First-principles data

| compound | space group | experiment | method | remark | formation energy from the elements [eV atom⁻¹] |
|---|---|---|---|---|---|
| rock-salt lanthanum arsenide | - | formation enthalpy = -1.58 eV/atom (NaCl structure) | GGA-PBEsol | - | -1.5 |
| Al2Ga3InAs6 | Pm | - | PBE+D3 | doubtful: it includes the strain energy of another functional's geometry | -0.4 |